DFT results

Task: estimate the LDA result for Br2Cl4TeTl2 (space group I4/mmm, no. 139).
Answer: E_f -0.92 eV/atom

Q: What does PBEsol give for CaCuO2 (space group P4/mmm)?
A: The E_f is -1.88 eV/atom.